DFT results

1. cubic HfTa3C4 [#221]: DFT-PBEsol (remark: doubtful) DOS within ~0.4 eV of E_F 0.316 states/eV per atom